Calculated properties

| Crystal | Symmetry | Method | Result |
|---|---|---|---|
| SrMo6S8 | R-3 | r²SCAN | mean Sr Bader volume 19.0 Å^3; mean Mo Bader volume 13.3 Å^3; mean S Bader volume 24.0 Å^3 |
| (H3O)2ZrF6 | C2/c | r²SCAN+rVV10 | mean Zr Bader volume 9.2 Å^3; mean O Bader volume 17.0 Å^3; mean H Bader volume 1.2 Å^3; mean F Bader volume 14.1 Å^3 |
| ScNi4B | P6/mmm | r²SCAN | mean Sc Bader volume 10.6 Å^3; mean Ni Bader volume 12.6 Å^3; mean B Bader volume 7.5 Å^3 |
| YAlO3 (yttrium monoaluminate) | Imma | r²SCAN | mean Y Bader volume 12.0 Å^3; mean Al Bader volume 3.0 Å^3; mean O Bader volume 11.9 Å^3 |
| Mn3Rh | I4/mmm | r²SCAN | mean Mn Bader volume 12.3 Å^3; mean Rh Bader volume 19.2 Å^3 |
| Zr2Cd | I4/mmm | r²SCAN | mean Zr Bader volume 20.5 Å^3; mean Cd Bader volume 25.4 Å^3 |
| CaLaNi4Si2 | P-6m2 | r²SCAN | mean Ca Bader volume 14.2 Å^3; mean La Bader volume 22.6 Å^3; mean Ni Bader volume 16.0 Å^3; mean Si Bader volume 18.0 Å^3 |
| NbVMo2 | Fm-3m | r²SCAN | mean Nb Bader volume 14.7 Å^3; mean V Bader volume 11.2 Å^3; mean Mo Bader volume 18.1 Å^3 |
| Li2UCl6 | P-31c | r²SCAN+rVV10 | mean Li Bader volume 3.7 Å^3; mean U Bader volume 18.8 Å^3; mean Cl Bader volume 31.5 Å^3 |
| La6Ag5Sb | Immm | r²SCAN | mean La Bader volume 25.2 Å^3; mean Ag Bader volume 30.3 Å^3; mean Sb Bader volume 37.2 Å^3 |
| Cr3Sn2Se6 | C2/m | r²SCAN | mean Cr Bader volume 11.6 Å^3; mean Sn Bader volume 22.8 Å^3; mean Se Bader volume 29.1 Å^3 |
| In5Te | Cmmm | r²SCAN | mean In Bader volume 27.0 Å^3; mean Te Bader volume 35.3 Å^3 |
| EuAg4Sb2 | R-3m | r²SCAN | mean Eu Bader volume 21.2 Å^3; mean Ag Bader volume 19.5 Å^3; mean Sb Bader volume 29.9 Å^3 |
| Sr5Ge2Te2 | Cmce | r²SCAN+rVV10 | mean Sr Bader volume 21.3 Å^3; mean Ge Bader volume 42.3 Å^3; mean Te Bader volume 51.4 Å^3 |
| LaTaN2 | Pnma | r²SCAN | mean La Bader volume 18.2 Å^3; mean Ta Bader volume 12.8 Å^3; mean N Bader volume 12.5 Å^3 |
| NiRh6Pt | C2/m | r²SCAN | mean Ni Bader volume 10.4 Å^3; mean Rh Bader volume 13.8 Å^3; mean Pt Bader volume 15.6 Å^3 |
| NiFeTeO6 | P42nm | r²SCAN+U | mean Ni Bader volume 7.8 Å^3; mean Fe Bader volume 7.3 Å^3; mean Te Bader volume 8.6 Å^3; mean O Bader volume 11.9 Å^3 |
| C8H14CuN4O8 | P21/c | r²SCAN+rVV10 | mean Cu Bader volume 9.7 Å^3; mean C Bader volume 9.0 Å^3; mean O Bader volume 17.1 Å^3; mean N Bader volume 11.9 Å^3; mean H Bader volume 3.0 Å^3 |
| SrFe(TeO3)2 | C2/c | r²SCAN+U | mean Sr Bader volume 18.8 Å^3; mean Fe Bader volume 12.3 Å^3; mean Te Bader volume 20.8 Å^3; mean O Bader volume 16.9 Å^3 |
| Zr5Au3 | P4/mmm | r²SCAN | mean Zr Bader volume 17.3 Å^3; mean Au Bader volume 25.7 Å^3 |
| Ba3P2S8 (barium tetrathiophosphate) | P21/c | r²SCAN+rVV10 | mean Ba Bader volume 26.5 Å^3; mean P Bader volume 9.8 Å^3; mean S Bader volume 29.3 Å^3 |
| RhIr8 | I4/mmm | r²SCAN | mean Rh Bader volume 12.9 Å^3; mean Ir Bader volume 14.3 Å^3 |
| Rh2Pt3Cu | P4/mmm | r²SCAN | mean Rh Bader volume 13.4 Å^3; mean Pt Bader volume 16.1 Å^3; mean Cu Bader volume 10.2 Å^3 |
| Mg3Pt4Si2 | C2/m | r²SCAN | mean Mg Bader volume 5.6 Å^3; mean Pt Bader volume 26.4 Å^3; mean Si Bader volume 11.5 Å^3 |